HSE06 gives Ti on Ge's site in diamond-cubic Ge in Fd-3m a magnitude of the Ti displacement from its lattice site for defect charge 0 of 0.22 Å, a closest titanium–germanium distance, charge state -1 of 2.48 Å and a magnitude of the Ti displacement from its lattice site for defect charge -1 of 0.18 Å.